Simulation summary

Within PBEsol, a substitutional Ir impurity at the Ni site (IrNi) in tetragonal FePt₂Ni in P4/mmm (1-in-8 replacement) is found to have a substitution energy of 0.54 eV. Within r²SCAN, W substituting for Zr in HfZrN2 in P-6m2 (1 in 9) is found to have a substitution energy of 3.59 eV.